{"compound": "C on O's site with added H near the interface of amorphous SiO2 on amorphous InGaZnO4", "system": "2.5 Å into the amorphous InGaZnO4 from interface 2", "method": "r²SCAN", "remark": "one site in one model; one charge is only metastable; the passivant doesn't stay bonded at the defect; includes a wider rearrangement of the stack; an unsure charge correction; its depth differs with its charge; the same calculation in HSE06 missed its lab check", "thermodynamic transition level ε(+5/+4) relative to the valence band maximum of amorphous InGaZnO₄ [eV]": 2.54}